SiGe4 (R-3m) was studied in r²SCAN, where its V/N equals 22.2 Å^3/atom.
SeSn3Te2 (P-3m1) was studied in GGA-PBEsol, where its V/N equals 29.4 Å^3/atom.
Within r²SCAN, Ni2Pd (P-3m1) is found to have a magnetic moment per atom of 0.60 μB per atom.
Within GGA-PBEsol, OSc2Y2 (P4/mmm) (under 4 GPa pressure) is found to have a V/N of 19.8 Å^3/atom.
Within HSE, AgAlHg2Se4 (I-42m) is found to have a calculated direct gap Eg,dir of 0.973 eV.
Within GGA-PBEsol, Fe5Pd4Pt (Cmmm) is found to have a magnetic moment per atom of 1.62 μB per atom.
Within TM, Au6SbTa (P4/mmm) is found to have a V/N of 18.1 Å^3/atom.
Within SevenNet-l3i5 (machine-learned potential), Au5Al (P4/mmm) (-0.8% biaxial strain in the (001) plane) is found to have an E_strain of 0.445 meV atom⁻¹ and a mean in-plane stress (negative in compression) of -0.485 GPa.
Within SevenNet-l3i5 (machine-learned potential), F6FePd (R-3) (remark: without LO-TO splitting) is found to have a highest optical phonon frequency at Γ of 492 cm⁻¹.
Ag2Cu3NiSn6 (P3m1) was studied in GGA-PBEsol, where its E_form equals -0.09 eV atom⁻¹.
Within PET-MAD-S 1.6 (machine-learned potential), Ga2Po4Zn (Ama2) is found to have an incompressibility of 31 GPa.
MoS4Se2V2 (P-6m2) was studied in HSE, where its D(E) averaged from about 0.2 eV below to about 0.2 eV above EF equals 0.046 states/eV per atom, its electron spin polarization in an energy window around EF equals 10.74 % and its maximum site-projected spin moment equals 1.199 μB.
CeIn2Pt (Cmcm) was studied in r²SCAN (remark: doubtful: the cell isn't fully relaxed), where its D(E) averaged from about 0.2 eV below to about 0.2 eV above EF equals 0.808 states/eV per atom, its electron spin polarization in an energy window around EF equals 21.69 % and its maximum site-projected spin moment equals 1.038 μB.
Within r²SCAN+D3(BJ), InSb4Te7 (P-3m1) is found to have a D(E) averaged from about 0.4 eV below to about 0.4 eV above EF of 0.232 states/eV per atom.
HfZrS2Se2 (C2/m) was studied in r²SCAN+D3(BJ), where its E_form equals -1.72 eV atom⁻¹.
yttrium hexaboride (Pm-3m) (+1% [111] uniaxial strain) was studied in HSE, where its calculated energy band gap equals 0.00 eV.